First-principles data

r2SCAN on r2SCAN+rVV10 geometries run on hydroxylated (0001) surface of α-Al2O3 with a bridging OH density of 15.3 nm⁻², Br atom (bonded to 3 F, and to O of the surface) of intact adsorbed BrF3, surface coverage 0.73 nm⁻² (remark: less sure, as electrons probably drifted into a level that the hole pulls down) finished: Bader charge on core-ionised Br, counting the hole's positive charge = 1.46 e, screening electrons gained by the adsorbate with the core hole (Bader count, which overstates charge transfer) = 0.53